{"formula": "orthorhombic CrIn2Se2S2", "sg": "Imma, #74", "xc": "BEEF-vdW", "remark": "doubtful: it includes the strain energy of another functional's geometry", "energy of mixing ΔE_mix (reference states: CrIn2Se4 and CrIn2S4, both in space group Imma) [meV/atom]": 0.740}